r2SCAN + a Boltzmann size-effect model predicts that MgIn (P4/mmm, tetragonal) (monocrystalline with (110) top facet, current flow in the plane of that facet and normal to [001], zero surface specularity) (remark: not checked against measurements; its bulk resistivity comes from a calculation that missed its lab check) has a square-wire resistivity at 295 K and 5 nm linewidth of 25.4 μΩ-cm, a square-wire resistivity at 295 K and 10 nm linewidth of 14.9 μΩ-cm and a square-wire resistivity at 295 K and 20 nm linewidth of 9.66 μΩ-cm.
r2SCAN + a Boltzmann size-effect model predicts that Ca2MgPd2 (Immm, orthorhombic) (monocrystalline with (111) top facet, current flow in the plane of that facet and normal to [1-10], zero surface specularity) (remark: not checked against measurements; its bulk resistivity comes from a calculation that missed its lab check) has a square-wire resistivity at 295 K and 5 nm linewidth of 39.8 μΩ-cm, a square-wire resistivity at 295 K and 10 nm linewidth of 23.9 μΩ-cm and a square-wire resistivity at 295 K and 20 nm linewidth of 15.9 μΩ-cm.
r2SCAN + a Boltzmann size-effect model predicts that CaCu2Ge2 (I4/mmm, tetragonal) (monocrystalline with (111) top facet, current flow along [1-10], zero surface specularity) (remark: not checked against measurements; its bulk resistivity comes from a calculation that missed its lab check) has a square-wire resistivity at 295 K and 5 nm linewidth of 40.1 μΩ-cm, a square-wire resistivity at 295 K and 10 nm linewidth of 25.8 μΩ-cm and a square-wire resistivity at 295 K and 20 nm linewidth of 18.6 μΩ-cm.
r2SCAN + a Boltzmann size-effect model gives LaPd (Cmcm, orthorhombic) (monocrystalline with (111) top facet, current flow along [1-10], zero surface specularity) (remark: not checked against measurements; its bulk resistivity comes from a calculation that missed its lab check) a square-wire resistivity at 295 K and 5 nm linewidth of 68.0 μΩ-cm, a square-wire resistivity at 295 K and 10 nm linewidth of 47.9 μΩ-cm and a square-wire resistivity at 295 K and 20 nm linewidth of 38.2 μΩ-cm.
r2SCAN + a Boltzmann size-effect model gives Ru2Si (Pnma) ((010) top surface, current in that plane and perpendicular to [100], single crystal with fully diffuse surfaces) (remark: not checked against measurements; its bulk resistivity comes from a calculation that missed its lab check) a square-wire resistivity at 295 K and 5 nm linewidth of 76.1 μΩ-cm, a square-wire resistivity at 295 K and 10 nm linewidth of 60.7 μΩ-cm and a square-wire resistivity at 295 K and 20 nm linewidth of 53.2 μΩ-cm.
r2SCAN + a Boltzmann size-effect model predicts that hexagonal Laves phase ReBe2 (monocrystalline with (10-10) top facet, current flow along [-12-10], zero surface specularity) (remark: not checked against measurements; its bulk resistivity comes from a calculation that missed its lab check) has a square-wire resistivity at 295 K and 5 nm linewidth of 37.4 μΩ-cm, a square-wire resistivity at 295 K and 10 nm linewidth of 27.2 μΩ-cm and a square-wire resistivity at 295 K and 20 nm linewidth of 22.0 μΩ-cm.
r2SCAN+SOC + a Boltzmann size-effect model gives CaPt5 (P6/mmm, hexagonal) (orientation-averaged, single crystal, diffuse surface scattering (p = 0)) (remark: not checked against measurements; its bulk resistivity comes from a calculation that missed its lab check) a square-wire resistivity at 295 K and 5 nm linewidth of 54.2 μΩ-cm, a square-wire resistivity at 295 K and 10 nm linewidth of 38.9 μΩ-cm, a square-wire resistivity at 295 K and 20 nm linewidth of 31.3 μΩ-cm and a square-wire resistivity at 295 K and 50 nm linewidth of 27.1 μΩ-cm.
r2SCAN+SOC + a Boltzmann size-effect model gives YAu2 (I4/mmm, tetragonal) (orientation-averaged, single crystal, diffuse surface scattering (p = 0)) (remark: not checked against measurements; its bulk resistivity comes from a calculation that missed its lab check) a square-wire resistivity at 295 K and 5 nm linewidth of 45.1 μΩ-cm, a square-wire resistivity at 295 K and 10 nm linewidth of 28.7 μΩ-cm, a square-wire resistivity at 295 K and 20 nm linewidth of 20.4 μΩ-cm and a square-wire resistivity at 295 K and 50 nm linewidth of 15.5 μΩ-cm.
RPBE + a Boltzmann size-effect model predicts that MgCu2 Laves phase (orientation-averaged, single crystal, diffuse surface scattering (p = 0)) (remark: not checked against measurements; its bulk resistivity comes from a calculation that missed its lab check) has a square-wire resistivity at 295 K and 5 nm linewidth of 21.5 μΩ-cm, a square-wire resistivity at 295 K and 10 nm linewidth of 13.1 μΩ-cm, a square-wire resistivity at 295 K and 20 nm linewidth of 8.74 μΩ-cm and a square-wire resistivity at 295 K and 50 nm linewidth of 6.13 μΩ-cm.
RPBE + a Boltzmann size-effect model predicts that LuPdIn (P-62m, hexagonal) (orientation-averaged, single crystal, diffuse surface scattering (p = 0)) (remark: not checked against measurements; its bulk resistivity comes from a calculation that missed its lab check) has a square-wire resistivity at 295 K and 5 nm linewidth of 87.0 μΩ-cm, a square-wire resistivity at 295 K and 10 nm linewidth of 66.3 μΩ-cm, a square-wire resistivity at 295 K and 20 nm linewidth of 56.1 μΩ-cm and a square-wire resistivity at 295 K and 50 nm linewidth of 50.2 μΩ-cm.
r2SCAN + a Boltzmann size-effect model predicts that CaZn5 (P6/mmm, hexagonal) (monocrystalline with (0001) top facet, current flow in the plane of that facet and normal to [11-20], zero surface specularity) (remark: not checked against measurements; its bulk resistivity comes from a calculation that missed its lab check) has a square-wire resistivity at 295 K and 5 nm linewidth of 37.7 μΩ-cm, a square-wire resistivity at 295 K and 10 nm linewidth of 25.4 μΩ-cm and a square-wire resistivity at 295 K and 20 nm linewidth of 19.4 μΩ-cm.
r2SCAN + a Boltzmann size-effect model predicts that YNi2Ge2 (I4/mmm, tetragonal) (monocrystalline with (001) top facet, current flow along [100], zero surface specularity) (remark: not checked against measurements; its bulk resistivity comes from a calculation that missed its lab check) has a square-wire resistivity at 295 K and 5 nm linewidth of 57.7 μΩ-cm, a square-wire resistivity at 295 K and 10 nm linewidth of 43.5 μΩ-cm and a square-wire resistivity at 295 K and 20 nm linewidth of 36.1 μΩ-cm.
RPBE + a Boltzmann size-effect model gives FeB-type titanium monoboride (orientation-averaged, single crystal, diffuse surface scattering (p = 0)) (remark: not checked against measurements; its bulk resistivity comes from a calculation that missed its lab check) a square-wire resistivity at 295 K and 5 nm linewidth of 47.4 μΩ-cm, a square-wire resistivity at 295 K and 10 nm linewidth of 33.3 μΩ-cm, a square-wire resistivity at 295 K and 20 nm linewidth of 26.4 μΩ-cm and a square-wire resistivity at 295 K and 50 nm linewidth of 22.5 μΩ-cm.
PBEsol + a Boltzmann size-effect model gives L12 TaRh3 (orientation-averaged, single crystal, diffuse surface scattering (p = 0)) (remark: not checked against measurements; its bulk resistivity comes from a calculation that missed its lab check) a square-wire resistivity at 295 K and 5 nm linewidth of 27.2 μΩ-cm, a square-wire resistivity at 295 K and 10 nm linewidth of 17.7 μΩ-cm, a square-wire resistivity at 295 K and 20 nm linewidth of 12.8 μΩ-cm and a square-wire resistivity at 295 K and 50 nm linewidth of 9.79 μΩ-cm.
r2SCAN + a Boltzmann size-effect model predicts that D023 zirconium trialuminide (I4/mmm, tetragonal) ((110) surface on top, current in-plane and orthogonal to [1-10], single-crystal, purely diffuse surfaces, Strukturbericht D0_23) (remark: not checked against measurements; its bulk resistivity comes from a calculation that missed its lab check) has a square-wire resistivity at 295 K and 5 nm linewidth of 91.8 μΩ-cm, a square-wire resistivity at 295 K and 10 nm linewidth of 54.5 μΩ-cm and a square-wire resistivity at 295 K and 20 nm linewidth of 35.1 μΩ-cm.
r2SCAN + a Boltzmann size-effect model predicts that CaRh2Ge2 (I4/mmm, tetragonal) (monocrystalline with (101) top facet, current flow along [010], zero surface specularity) (remark: not checked against measurements; its bulk resistivity comes from a calculation that missed its lab check) has a square-wire resistivity at 295 K and 5 nm linewidth of 65.2 μΩ-cm, a square-wire resistivity at 295 K and 10 nm linewidth of 40.7 μΩ-cm and a square-wire resistivity at 295 K and 20 nm linewidth of 28.3 μΩ-cm.
r2SCAN + a Boltzmann size-effect model gives LuOs2Si2 (I4/mmm, tetragonal) (monocrystalline with (100) top facet, current flow along [010], zero surface specularity) (remark: not checked against measurements; its bulk resistivity comes from a calculation that missed its lab check) a square-wire resistivity at 295 K and 5 nm linewidth of 49.6 μΩ-cm, a square-wire resistivity at 295 K and 10 nm linewidth of 35.1 μΩ-cm and a square-wire resistivity at 295 K and 20 nm linewidth of 27.8 μΩ-cm.
PBEsol + a Boltzmann size-effect model predicts that Li2AgIn (F-43m, cubic) (orientation-averaged, single crystal, diffuse surface scattering (p = 0)) (remark: not checked against measurements; its bulk resistivity comes from a calculation that missed its lab check) has a square-wire resistivity at 295 K and 5 nm linewidth of 26.0 μΩ-cm, a square-wire resistivity at 295 K and 10 nm linewidth of 16.7 μΩ-cm, a square-wire resistivity at 295 K and 20 nm linewidth of 11.9 μΩ-cm and a square-wire resistivity at 295 K and 50 nm linewidth of 9.16 μΩ-cm.
r2SCAN + a Boltzmann size-effect model gives PdAl2 (Fm-3m, cubic) (monocrystalline with (001) top facet, current flow along [110], zero surface specularity) (remark: not checked against measurements; its bulk resistivity comes from a calculation that missed its lab check) a square-wire resistivity at 295 K and 5 nm linewidth of 23.1 μΩ-cm, a square-wire resistivity at 295 K and 10 nm linewidth of 14.4 μΩ-cm and a square-wire resistivity at 295 K and 20 nm linewidth of 10.0 μΩ-cm.
r2SCAN + a Boltzmann size-effect model gives AlB2-type VB2 (P6/mmm) ((10-10) top surface, current in that plane and perpendicular to [-12-10], single crystal with fully diffuse surfaces) (remark: not checked against measurements; its bulk resistivity comes from a calculation that missed its lab check) a square-wire resistivity at 295 K and 5 nm linewidth of 18.1 μΩ-cm, a square-wire resistivity at 295 K and 10 nm linewidth of 12.1 μΩ-cm and a square-wire resistivity at 295 K and 20 nm linewidth of 9.11 μΩ-cm.
r2SCAN + a Boltzmann size-effect model predicts that dinickel boride (Ni2B) (I4/mcm, tetragonal) (monocrystalline with (100) top facet, current flow in the plane of that facet and normal to [001], zero surface specularity) (remark: not checked against measurements; its bulk resistivity comes from a calculation that missed its lab check) has a square-wire resistivity at 295 K and 5 nm linewidth of 21.0 μΩ-cm, a square-wire resistivity at 295 K and 10 nm linewidth of 15.5 μΩ-cm and a square-wire resistivity at 295 K and 20 nm linewidth of 12.6 μΩ-cm.
RPBE + a Boltzmann size-effect model gives Pd3In (Pm-3m) (averaged over orientations, single crystal with fully diffuse surfaces) (remark: not checked against measurements; its bulk resistivity comes from a calculation that missed its lab check) a square-wire resistivity at 295 K and 5 nm linewidth of 34.6 μΩ-cm, a square-wire resistivity at 295 K and 10 nm linewidth of 23.6 μΩ-cm, a square-wire resistivity at 295 K and 20 nm linewidth of 17.8 μΩ-cm and a square-wire resistivity at 295 K and 50 nm linewidth of 14.3 μΩ-cm.
r2SCAN + a Boltzmann size-effect model predicts that WRh3 (P6_3/mmc, hexagonal) (monocrystalline with (0001) top facet, current flow along [11-20], zero surface specularity) (remark: not checked against measurements; its bulk resistivity comes from a calculation that missed its lab check) has a square-wire resistivity at 295 K and 5 nm linewidth of 46.4 μΩ-cm, a square-wire resistivity at 295 K and 10 nm linewidth of 34.8 μΩ-cm and a square-wire resistivity at 295 K and 20 nm linewidth of 28.8 μΩ-cm.
r2SCAN + a Boltzmann size-effect model gives LiIr (P-6m2, hexagonal) (monocrystalline with (10-11) top facet, current flow along [-12-10], zero surface specularity) (remark: not checked against measurements; its bulk resistivity comes from a calculation that missed its lab check) a square-wire resistivity at 295 K and 5 nm linewidth of 11.7 μΩ-cm, a square-wire resistivity at 295 K and 10 nm linewidth of 9.39 μΩ-cm and a square-wire resistivity at 295 K and 20 nm linewidth of 7.98 μΩ-cm.
r2SCAN + a Boltzmann size-effect model predicts that B32 LiZn (monocrystalline with (001) top facet, current flow along [110], zero surface specularity) (remark: not checked against measurements; its bulk resistivity comes from a calculation that missed its lab check) has a square-wire resistivity at 295 K and 5 nm linewidth of 24.6 μΩ-cm, a square-wire resistivity at 295 K and 10 nm linewidth of 15.7 μΩ-cm and a square-wire resistivity at 295 K and 20 nm linewidth of 11.2 μΩ-cm.
r2SCAN + a Boltzmann size-effect model predicts that HfCo2Si2 (I4/mmm, tetragonal) (monocrystalline with (100) top facet, current flow along [010], zero surface specularity) (remark: not checked against measurements; its bulk resistivity comes from a calculation that missed its lab check) has a square-wire resistivity at 295 K and 5 nm linewidth of 54.6 μΩ-cm, a square-wire resistivity at 295 K and 10 nm linewidth of 36.7 μΩ-cm and a square-wire resistivity at 295 K and 20 nm linewidth of 27.1 μΩ-cm.
r2SCAN + a Boltzmann size-effect model predicts that ZrSi2-type LuGe2 (monocrystalline with (111) top facet, current flow along [10-1], zero surface specularity) (remark: not checked against measurements; its bulk resistivity comes from a calculation that missed its lab check) has a square-wire resistivity at 295 K and 5 nm linewidth of 33.9 μΩ-cm, a square-wire resistivity at 295 K and 10 nm linewidth of 26.6 μΩ-cm and a square-wire resistivity at 295 K and 20 nm linewidth of 22.9 μΩ-cm.
RPBE + a Boltzmann size-effect model predicts that Cu2Al3 (P-3m1) (averaged over orientations, single crystal with fully diffuse surfaces) (remark: not checked against measurements; its bulk resistivity comes from a calculation that missed its lab check) has a square-wire resistivity at 295 K and 5 nm linewidth of 34.0 μΩ-cm, a square-wire resistivity at 295 K and 10 nm linewidth of 21.4 μΩ-cm, a square-wire resistivity at 295 K and 20 nm linewidth of 14.9 μΩ-cm and a square-wire resistivity at 295 K and 50 nm linewidth of 11.0 μΩ-cm.
r2SCAN + a Boltzmann size-effect model gives tetragonal diplatinum silicide (monocrystalline with (111) top facet, current flow along [1-10], zero surface specularity) (remark: not checked against measurements; its bulk resistivity comes from a calculation that missed its lab check) a square-wire resistivity at 295 K and 5 nm linewidth of 48.7 μΩ-cm, a square-wire resistivity at 295 K and 10 nm linewidth of 26.6 μΩ-cm and a square-wire resistivity at 295 K and 20 nm linewidth of 15.4 μΩ-cm.
r2SCAN+SOC + a Boltzmann size-effect model gives Ru2NbAl (Fm-3m) (averaged over orientations, single crystal with fully diffuse surfaces) (remark: not checked against measurements; its bulk resistivity comes from a calculation that missed its lab check; it has a gap in HSE06, so may be no metal) a square-wire resistivity at 295 K and 5 nm linewidth of 498 μΩ-cm, a square-wire resistivity at 295 K and 10 nm linewidth of 277 μΩ-cm, a square-wire resistivity at 295 K and 20 nm linewidth of 164 μΩ-cm and a square-wire resistivity at 295 K and 50 nm linewidth of 94.3 μΩ-cm.
r2SCAN + a Boltzmann size-effect model predicts that AuAl (P21/m) ((001) top surface, current along [010], single crystal with fully diffuse surfaces) (remark: not checked against measurements; its bulk resistivity comes from a calculation that missed its lab check) has a square-wire resistivity at 295 K and 5 nm linewidth of 37.4 μΩ-cm, a square-wire resistivity at 295 K and 10 nm linewidth of 25.8 μΩ-cm and a square-wire resistivity at 295 K and 20 nm linewidth of 20.0 μΩ-cm.
r2SCAN + a Boltzmann size-effect model predicts that MoNi3 (Pmmn, orthorhombic) (top surface (101), transport along [010], monocrystalline, completely diffuse boundary scattering, cell chosen with a < b) (remark: not checked against measurements; its bulk resistivity comes from a calculation that missed its lab check) has a square-wire resistivity at 295 K and 5 nm linewidth of 16.1 μΩ-cm, a square-wire resistivity at 295 K and 10 nm linewidth of 13.0 μΩ-cm and a square-wire resistivity at 295 K and 20 nm linewidth of 11.5 μΩ-cm.